Simulation summary

formula  space group  theory  remark  ΔE_f [eV/atom]
In3Al2As3Sb2  R3m  LDA  doubtful: it includes the strain energy of another functional's geometry  -0.17
TaPt2  I4/mmm  HSE  doubtful: it includes the strain energy of another functional's geometry  -0.93
Mg2Ta2O7  Fd-3m  SevenNet-l3i5 (machine-learned potential)  -  -2.68
Bi3PS2  Immm  r²SCAN  -  -0.06
GaAlNAs  R3m  rVV10  doubtful: it includes the strain energy of another functional's geometry  -0.29
Sr3Ca2ZnN3Cl3  Cm  vdW-DF-cx  -  -1.72
In2SeCl4  I4/mmm  HSE  -  -0.58
YZrBi  I4/mmm  TM  -  -0.67
CaPtO3  Cmcm  r²SCAN  -  -1.82
Cd2HgBe2S5  R3m  optB86b-vdW  doubtful: it includes the strain energy of another functional's geometry  -0.67
TaNi6Ga  P-6m2  r²SCAN  -  -0.26
La3TaO7  C222_1  GGA-PBEsol  -  -3.42
Ag3H2F  I4/mmm  GGA-PBEsol  -  -0.10
TlGaPAs  R3m  GGA-PBEsol  -  -0.03
KNaBa2Br6  R3  HSE  -  -2.20
Ta2HfSi2C5  P3m1  PET-MAD-S 1.6 (machine-learned potential)  -  -0.18